Calculated properties

HSE06 with spin–orbit coupling predicts that holes in RuTaP [Pnma, no. 62] has a Seebeck coefficient α for a doping density of 1e+18/cm³ at 900 K of -5 uV/K, a Seebeck coefficient α for a doping density of 1e+19/cm³ at 900 K of -5 uV/K, a Seebeck coefficient α for a doping density of 1e+20/cm³ at 900 K of -5 uV/K and a Seebeck coefficient α for a doping density of 1e+21/cm³ at 900 K of -1 uV/K.
r²SCAN with spin–orbit coupling gives holes in Ba2TlSbO6 [Fm-3m, no. 225] (remark: The undoped crystal's own electrons and holes change the coefficient by 10 μV/K or more up to 10¹⁹ per cm³ at 300 K, up to 10²⁰ at 600 K and up to 10²¹ at 900 K, and the second set's often at heavier doping and lower temperature too. Those values, of which some even have their sign reversed, hang on the gap, and on giving electrons and holes the same relaxation time. r2SCAN usually makes a gap too narrow. HSE06 gives these bands a gap of 1.10 eV) a Seebeck coefficient α for a doping density of 1e+18/cm³ at 900 K of -104 uV/K, a Seebeck coefficient α for a doping density of 1e+19/cm³ at 900 K of -96 uV/K, a Seebeck coefficient α for a doping density of 1e+20/cm³ at 900 K of 95 uV/K and a Seebeck coefficient α for a doping density of 1e+21/cm³ at 900 K of 265 uV/K.